First-principles data

Within HSE06 on r2SCAN+rVV10 geometries, polar orthorhombic Pca2₁ Hf$_{0.5}$Zr$_{0.5}$O$_2$ with an O vacancy at the 180° domain wall on (100) (with the tetragonal pattern kept and the polar layers in register, cations ordered in planes that alternate along c, charge 0, defect at (0.25, 0.25, 0.25) of the non-polar parent's cell, 4-fold O site, one defect per 51 Å² of wall) (remark: not checked against measurements; the fixed cell favours places midway through a step) is found to have an energy of attraction between the defect and the domain wall (negative if they repel) of 0.005 eV.